Calculated properties

Q: What does LDA give for tetradymite-type Sb<sub>2</sub>SeTe<sub>2</sub> (R-3m, no. 166) (strained +6.75% in shear between [1-100] and [0001])?
A: The softest optical mode frequency at q = 0 (negative if unstable) is 46.06 cm-1.

Task: estimate the GFN1-xTB (tight binding) result for B<sub>2</sub>AsN (P-4m2, no. 115) (+1.5% equibiaxial strain in (001)).
Answer: softest optical mode frequency at q = 0 (negative if unstable) 292.2 cm-1

Q: What does PET-OMAD-S (machine-learned potential) give for Al<sub>3</sub>GaPAsSb<sub>2</sub> (Amm2, no. 38)?
A: The softest optical mode frequency at q = 0 (negative if unstable) is 53.16 cm-1.

Task: estimate the r2SCAN result for PdGa (Pnma, no. 62) (fixed PdSn cell).
Answer: softest optical mode frequency at q = 0 (negative if unstable) 29.54 cm-1

Task: estimate the MACE-MPA-0 (machine-learned potential) result for FePd2Cu (P4/mmm) (+1.5% uniaxial strain along [001]).
Answer: softest optical mode frequency at q = 0 (negative if unstable) 100.2 cm-1

Task: estimate the HSE06+D3(BJ) result for ZrSn<sub>2</sub>S<sub>2</sub>Se<sub>4</sub> (P3m1, no. 156) ([0001] axis strained uniaxially by -2.4%).
Answer: softest optical mode frequency at q = 0 (negative if unstable) 29.38 cm-1

Task: estimate the HSE06 result for Ti3Mo3Ge2Si (P-62m).
Answer: softest optical mode frequency at q = 0 (negative if unstable) 120.4 cm-1

Task: estimate the r2SCAN result for L10 FePt (P4/mmm, no. 123) ([100] axis strained uniaxially by +1%).
Answer: softest optical mode frequency at q = 0 (negative if unstable) 160.9 cm-1

Q: What does PBEsol give for WTiSiN (Pmm2, no. 25)?
A: The softest optical mode frequency at q = 0 (negative if unstable) is 121.1 cm-1, the λ is 0.370 and the electron mean free path at 300 K is 6.204 nm.

Task: estimate the HSE06 result for BaLaAgS<sub>3</sub> (Cmcm, no. 63).
Answer: softest optical mode frequency at q = 0 (negative if unstable) 46.02 cm-1

Task: estimate the vdW-DF2 result for Na<sub>2</sub>AuF (R-3m, no. 166) (remark: doubtful: it relaxed to a cell whose proportions differ from the given one's by over 8%).
Answer: softest optical mode frequency at q = 0 (negative if unstable) 82.41 cm-1

Q: What does PBEsol give for WCu<sub>2</sub>Ni (P4/mmm, no. 123) (fixed WRu<sub>2</sub>Ni cell)?
A: The softest optical mode frequency at q = 0 (negative if unstable) is 90.80 cm-1.

Task: estimate the r2SCAN result for Li3YSc2S3Te3 (P31m) (+1.6% biaxial strain in the (10-10) plane).
Answer: softest optical mode frequency at q = 0 (negative if unstable) 70.05 cm-1

Task: estimate the HSE06 result for LaAuCo<sub>2</sub> (R3m, no. 160) (remark: doubtful: it relaxed to a cell whose proportions differ from the given one's by over 8%).
Answer: softest optical mode frequency at q = 0 (negative if unstable) 75.43 cm-1

Q: What does HSE06 give for LaRhAu<sub>2</sub> (I4/mmm, no. 139)?
A: The softest optical mode frequency at q = 0 (negative if unstable) is 67.20 cm-1.

Task: estimate the PET-MAD-S 1.6+D3(BJ) (machine-learned potential) result for FrLiCdTeSe (C222<sub>1</sub>, no. 20).
Answer: softest optical mode frequency at q = 0 (negative if unstable) 34.72 cm-1

Q: What does r²SCAN+D4 give for K<sub>3</sub>ClBr<sub>2</sub> (P-3m1, no. 164)?
A: The softest optical mode frequency at q = 0 (negative if unstable) is 60.38 cm-1, the ⟨ε<sub>∞</sub>⟩ is 2.399, the directionally averaged long-wavelength refractive index is 1.549 and the Δn (n<sub>e</sub> − n<sub>o</sub>) is -0.002.

Task: estimate the PBEsol result for Y2Pt2Cu (Immm).
Answer: softest optical mode frequency at q = 0 (negative if unstable) 74.77 cm-1, λ 0.269 and electron mean free path at 300 K 8.176 nm

Task: estimate the PBEsol result for Ba<sub>2</sub>RhPd (R3m, no. 160).
Answer: softest optical mode frequency at q = 0 (negative if unstable) 50.25 cm-1

Task: estimate the PBEsol result for In<sub>2</sub>Ga<sub>2</sub>AsSb<sub>3</sub> (Pmm2, no. 25).
Answer: softest optical mode frequency at q = 0 (negative if unstable) 37.74 cm-1, directionally averaged lattice thermal conductivity κ<sub>L</sub> at 300 K 9.317 W/m-K and isotopically pure lattice thermal conductivity κ<sub>pure</sub> at 300 K, averaged over x, y and z 9.378 W/m-K

Q: What does r2SCAN give for Mg<sub>2</sub>HfO<sub>4</sub> (Fd-3m, no. 227) (at 8 gigapascals)?
A: The softest optical mode frequency at q = 0 (negative if unstable) is 131.9 cm-1, the directionally averaged lattice thermal conductivity κ<sub>L</sub> at 300 K is 23.05 W/m-K and the isotopically pure lattice thermal conductivity κ<sub>pure</sub> at 300 K, averaged over x, y and z is 23.50 W/m-K.

Q: What does PBEsol give for CoCr<sub>2</sub>SnO<sub>6</sub> (R3, no. 146)?
A: The softest optical mode frequency at q = 0 (negative if unstable) is 163.9 cm-1.

Task: estimate the HSE06 result for half-Heusler HfPdSn.
Answer: softest optical mode frequency at q = 0 (negative if unstable) 153.2 cm-1

Q: What does PBEsol give for ScRh<sub>2</sub>PtB (P4/mmm, no. 123)?
A: The softest optical mode frequency at q = 0 (negative if unstable) is 88.74 cm-1.

Task: estimate the r2SCAN result for Nb<sub>3</sub>WO<sub>8</sub> (Pm-3m, no. 221) (+2.4% [111] uniaxial strain, lateral dimensions fixed).
Answer: softest optical mode frequency at q = 0 (negative if unstable) -177.8 cm-1

Q: What does HSE06 give for Al<sub>3</sub>P<sub>2</sub>As (I-4m2, no. 119)?
A: The softest optical mode frequency at q = 0 (negative if unstable) is 113.5 cm-1.

Task: estimate the PET-OMat-S (machine-learned potential) result for ordered Sn<sub>0.25</sub>Si<sub>0.25</sub>Ge<sub>0.5</sub> (P3m1, no. 156) ([1-100] axis strained uniaxially by +4.5%).
Answer: softest optical mode frequency at q = 0 (negative if unstable) 31.79 cm-1

Q: What does PET-OMAD-S (machine-learned potential) give for Hf<sub>2</sub>AuC (R3m, no. 160)?
A: The softest optical mode frequency at q = 0 (negative if unstable) is 73.69 cm-1.

Task: estimate the PBEsol result for ordered Sr<sub>0.5</sub>Ba<sub>0.5</sub>Br (R-3m, no. 166).
Answer: softest optical mode frequency at q = 0 (negative if unstable) 25.59 cm-1

Task: estimate the MACE-MPA-0 (machine-learned potential) result for MgLaPd2Si (I-4m2).
Answer: softest optical mode frequency at q = 0 (negative if unstable) 66.56 cm-1

Q: What does N12 give for RbCaIrH<sub>6</sub> (F-43m, no. 216)?
A: The softest optical mode frequency at q = 0 (negative if unstable) is 88.19 cm-1, the ⟨ε<sub>∞</sub>⟩ is 3.675, the directionally averaged long-wavelength refractive index is 1.917 and the Δn (n<sub>e</sub> − n<sub>o</sub>) is 0.000.

Q: What does PET-OMat-S (machine-learned potential) give for CsZnP (P63/mmc)?
A: The softest optical mode frequency at q = 0 (negative if unstable) is 35.75 cm-1, the directionally averaged lattice thermal conductivity κ<sub>L</sub> at 300 K is 2.147 W/m-K, the 300 K lattice thermal conductivity (LTC) transverse to the c axis is 2.826 W/m-K, the κ<sub>ph</sub> ∥ c at 300 K is 0.789 W/m-K and the isotopically pure lattice thermal conductivity κ<sub>pure</sub> at 300 K, averaged over x, y and z is 2.206 W/m-K.